We ran rMS-RPBEl on the (001) AuY5Te4 surface in I4/m (12.1 Å thick layer) (remark: doubtful) and found that its electronic DOS in a window of about ±0.2 eV centered on the Fermi energy is 0.530 states/eV per atom.

When a thin film exposing the (100) face of Sr$_2$NiO$_3$Cl (approximately 8 Å thick, with Co on the outermost Ni sites) is calculated with PBEsol, the total magnetic moment per atom is 0.4 μ_B/atom.

We ran TM on NbCoSi in P4/nmm and found that its enthalpy of formation is -0.8 eV atom⁻¹.

When the neutral O interstitial in monoclinic Ni$_2$CuAl$_3$ in P2$_1$/m (cell size N$_{atoms}$ = 24) is calculated with r²SCAN, the maximum host-atom displacement Δr$_{max}$ is 0.368 angstrom.

We ran optB88-vdW on a neutral Si-on-Sn antisite (next to 1 C) in Sn2Si4C3Ge3 in P1 (24-atom cell) and found that its electronic DOS in a window of about ±0.4 eV centered on the Fermi energy is 0.158 states/eV per atom.

When a Bi-for-Mg substitution (site 1 of 3) in monoclinic Mg$_3$CdZn$_2$S$_6$ in Cm (1-in-9 replacement) is calculated with LDA, the total spin magnetic moment of the cell is 0.999 Bohr magnetons and the largest local magnetic moment (spin contribution) is 0.303 Bohr magnetons.

When a Ge-for-Sn substitution in tetragonal La$_4$SnSb$_2$ in I$\bar{4}$2d (1-in-4 replacement) is calculated with HSE06, the electronic DOS in a window of about ±0.4 eV centered on the Fermi energy is 0.765 states/eV per atom.

We ran MGGAC on a (110)-oriented surface of monoclinic Ba$_2$Ta$_2$O$_7$ in C2/m (slab thickness = 18.6 Å) and found that its CBM depth below vacuum is 1.7 eV.

When tetragonal Nb$_6$ON$_5$ in I4/mmm is calculated with HSE06, the electronic DOS in a window of about ±0.4 eV centered on the Fermi energy is 0.441 states/eV per atom.

When neutral antisite Co on the Cr sublattice in orthorhombic CrCoB in Fmmm (relative to the pure elements, supercell of 36 atoms) is calculated with BEEF-vdW (remark: doubtful: it includes the strain energy of another functional's geometry), the defect formation enthalpy ΔH$_f$ is 0.1 eV.

When tetragonal HfZr$_3$Ti$_4$Pd$_4$ in I4mm is calculated with r²SCAN, the theoretical VBM–CBM gap is 0.0 eV.

We ran LDA on a freestanding sheet of monoclinic In$_4$Se$_3$S in Pm (layer number N = 1) and found that its theoretical smallest direct gap is 1.495 eV.

When MgCd3Te4 in P-43m is calculated with SCAN, the conduction-band effective mass is 0.11 m0.

We ran r²SCAN on tetragonal VCrPd$_6$ in P4/mmm and found that its electronic DOS in a window of about ±0.4 eV centered on the Fermi energy is 0.964 states/eV per atom, its spin polarization near E$_F$ is 48.89 % and its largest local magnetic moment (spin contribution) is 3.552 Bohr magnetons.

We ran PET-OMat-S (machine-learned potential) on a neutral vacancy on the Ga sublattice (next to 1 As and 3 P) in orthorhombic Ga$_4$P$_3$As in P222$_1$ (relative to the pure elements, supercell of 32 atoms) and found that its defect formation enthalpy ΔH$_f$ is 3.8 eV.

We ran rev-vdW-DF2 on a (010)-oriented surface of monoclinic Sc$_5$MoN$_6$ in C2/m (slab thickness = 14.0 Å) and found that its electronic DOS in a window of about ±0.2 eV centered on the Fermi energy is 0.443 states/eV per atom.